DFT results

Calculations on tetragonal Na2CdTiO4 [I-4] with MACE-MPA-0 (machine-learned potential) yield a stiffness matrix element C44 of 30.94 GPa, a VRH Poisson's ratio of 0.341, a polycrystalline longitudinal elastic wave velocity v_l of 4.908 km s⁻¹, a polycrystalline shear wave velocity of 2.412 km s⁻¹ and a Debye temperature (elastic) of 322.2 K.

With bond-order (force field), we obtain for tetragonal ordered Cd0.2Zn0.8Te [I-4] a stiffness matrix element C44 of 25.51 GPa, a VRH Poisson's ratio of 0.322, a polycrystalline longitudinal elastic wave velocity v_l of 3.671 km s⁻¹, a polycrystalline shear wave velocity of 1.880 km s⁻¹ and a Debye temperature (elastic) of 205.0 K.

Calculations on tetragonal MoPt3Cu2 [P4/mmm] with SevenNet-0 (machine-learned potential) yield a stiffness matrix element C44 of 62.91 GPa, a VRH Poisson's ratio of 0.387, a polycrystalline longitudinal elastic wave velocity v_l of 4.383 km s⁻¹, a polycrystalline shear wave velocity of 1.882 km s⁻¹ and a Debye temperature (elastic) of 260.1 K.

Calculations on rhombohedral Ga2Al2NP3 [R3m] with PBEsol yield a stiffness matrix element C44 of 46.35 GPa, a VRH Poisson's ratio of 0.285, a H_V (empirical estimate) of 7.435 GPa, a polycrystalline longitudinal elastic wave velocity v_l of 6.799 km s⁻¹, a polycrystalline shear wave velocity of 3.728 km s⁻¹ and a Debye temperature (elastic) of 475.7 K.

Calculations on Fe2NiZnN [P4/mmm] with SevenNet-0 (machine-learned potential) yield a stiffness matrix element C44 of 23.83 GPa and a VRH Poisson's ratio of 0.405.

Calculations on tetragonal YMnAu4 [P4/mmm] with MACE-MPA-0 (machine-learned potential) yield a stiffness matrix element C44 of 32.22 GPa and a VRH Poisson's ratio of 0.355.

With EAM (force field), we obtain for tetragonal WFePt2 [I4/mmm] a stiffness matrix element C44 of 86.78 GPa, a VRH Poisson's ratio of 0.414, a polycrystalline longitudinal elastic wave velocity v_l of 4.028 km s⁻¹, a polycrystalline shear wave velocity of 1.540 km s⁻¹ and a Debye temperature (elastic) of 213.1 K.

With PET-OMat-S+D3(BJ) (machine-learned potential), we obtain for rhombohedral HfTiZrS3Se3 [R3] a stiffness matrix element C44 of 16.26 GPa, a maximum phonon frequency at Γ (simulation cell) of 323.6 cm-1 and a VRH Poisson's ratio of 0.223.